DFT results

1. BiVO(PO₄) (space group P1̄): r2SCAN+U mean atoms-in-molecules (AIM) basin volume for Bi 19.5 Å³, mean atoms-in-molecules (AIM) basin volume for V 10.4 Å³, mean atoms-in-molecules (AIM) basin volume for P 2.8 Å³, mean atoms-in-molecules (AIM) basin volume for O 14.1 Å³